Computed values

binary-encounter-Bethe (BEB) theory on Hartree-Fock orbitals with an ωB97M-V threshold run on gaseous CF3OCHF2, name: difluoromethyl trifluoromethyl ether (remark: not checked against measurements) finished: total cross section for ionization by electron impact at 200 eV = 8.18 Å², total cross section for ionization by electron impact at 500 eV = 5.55 Å², total cross section for ionization by electron impact at 1000 eV = 3.58 Å²
RPBE//r2SCAN+rVV10 run on Si(100)-(2×1), with one Cl on each dimer atom, etch step Cl(g) → Cl (on the site's own Si), with the surface's Ge-Si (the named bond) parted (the first reaction of Cl• near the Si-Ge back bond of (*Ge)(*Si)SiCl2; once the site has reacted with 1 Cl2; Ge in place of one of the site's Si neighbours), 1.18 nm² cell (remark: not checked against measurements; includes the strain of a crowded layer; without the halogen atom's spin-orbit coupling) finished: adsorption energy of the reactant in the initial state, negative when bound = -0.23 eV
HSE06 ΔSCF on r2SCAN geometries run on amorphous InGaZnO_x (In/Ga/Zn molar ratio 1/2/1), Ga atom (neighbours O at 1.84, 1.84 and 1.86 Å; H at 1.66 Å; nearest metal In at 3.01 Å; 1.66 Å from the defect) at an O vacancy holding one H (charge +1; as H on metal; the missing O was bonded to 1 In, 1 Ga and 1 Zn; nearest metals Ga at 1.8 Å, In at 2.1 Å, Zn at 2.5 Å, Ga at 2.8 Å and Zn at 3.4 Å) (remark: not checked against measurements; a learned potential made the glass; without the cell's charged background, about 0.2 eV higher per unit of positive charge) finished: Ga 2p core-level binding energy shift relative to the Ga average in the defect-free film = 0.08 eV
HSE run on C interstitial at SiO2/4H-SiC interfaces on the two polar faces, 6.1 Å into the 4H-SiC from interface 2, the C face, (000-1), of 4H-SiC against SiO2, bonded to 1 C + 2 Si at charge +2, bonded to 4 Si at charge -2, Fermi level at the VBM of 4H-SiC, against graphite (remark: one site in one model; not checked against measurements) finished: formation energy, charge state +1 = 4.88 eV, formation energy, charge state 0 = 6.40 eV
r2SCAN+rVV10 run on Sn(NMe2)4 adsorbed on TiN(111), with a full layer of O in the places of the next N, 1.08 intact molecules per nm² (remark: an idealized termination; a bond of the surface opens) finished: length of the shortest adsorbate-to-surface N-Ti bond = 2.27 Å, largest change in d(Sn–N) from the free to the adsorbed molecule = 0.062 Å, largest change in d(C–N) from the free to the adsorbed molecule = 0.031 Å, largest change in d(C–H) from the free to the adsorbed molecule = -0.010 Å
ωB97M-V/C-PCM//B3LYP-D4 run on Si-O hydrolysis of Si(OH)3-OHf(OH)3(aq) by H2O (Hf silicate cluster), +3 explicit H2O, pure H2O, associative (remark: this method missed its lab check; the metal has fewer neighbors than in many solids, so may react far more easily than its film; the metal may hold too few waters; forms with a further bridge, which can be much lower, were left out) finished: Gibbs free energy barrier at 25 °C (largest rise from the reactants or any preceding minimum) = 80.0 kJ mol⁻¹, log10(k_Eyring/s⁻¹) per bond at 25 °C in pure water = -1.2
PBE0-D3(BJ)//ωB97X-D3(BJ) run on gaseous Co(NMe2)2, name: bis(dimethylamido)cobalt (remark: not checked against measurements) finished: first vertical ionization energy = 6.78 eV, electron affinity E(optimized neutral) − E(optimized anion) = 0.96 eV
rev-vdW-DF2 run on the reaction MoNI2* + H* → MoNI* + HI* on Mo/N-terminated β-Mo2N(001) (remark: this method missed its lab check; only an estimate, as no saddle converged) finished: E_TS − E_IS, with the reactants adsorbed separately as the initial state = 1.94 eV
r²SCAN run on cubic BAs [F-43m], interstitial Ti finished: Q_Bader(Ti), q = +2 = 1.27 e, Q_Bader(Ti), q = -1 = 1.02 e
LAK + Boltzmann transport with a constant mean free path run on Y3Ni4B4C3 [I4/mmm, tetragonal], geometry optimized at the r²SCAN level (remark: not checked against measurements) finished: orbital MR (B ⊥ I, Bλ = 100 T nm, three-axis average) = 3.2 %, orbital MR (B ⊥ I, Bλ = 1000 T nm, three-axis average) = 73 %, ordinary (orbital) longitudinal magnetoresistance averaged over three axes at a field–mean-free-path product of 100 T nm = 1.3 %, ordinary (orbital) longitudinal magnetoresistance averaged over three axes at a field–mean-free-path product of 1000 T nm = 16 %
transition-state theory on rev-vdW-DF2//r2SCAN+rVV10 run on clean Ru(0001), reaction HfCp2Me2 → C12H15Hf* + H* (by C-H scission; HfCp2Me2 = bis(cyclopentadienyl)dimethylhafnium) at a full inhibitor layer of pyridine (bound by pyridine → pyridine*; 2.5 per nm²), less one molecule per cell,, at a gas pressure of 10 Pa, in a 1.57 nm² simulation cell (remark: not checked against measurements; with estimated vibrations) finished: base-10 logarithm of the per-site net rate in s⁻¹ at 150 °C, assuming no competing reactions = 4.1, base-10 logarithm of the per-site net rate in s⁻¹ at 250 °C, assuming no competing reactions = 4.1, base-10 logarithm of the per-site net rate in s⁻¹ at 350 °C, assuming no competing reactions = 4.0
r²SCAN run on amorphous InGaZnO_x (In/Ga/Zn molar ratio 2/2/1), In atom (bonded to 6 O at 2.15 to 2.36 Å), defect-free, melt-quenched sample 7 (remark: such values missed their lab check, which had only other elements; a learned potential made the glass) finished: ¹¹⁵In quadrupole coupling C_Q (eQV_zz/h) = 101 MHz, EFG asymmetry parameter η = 0.63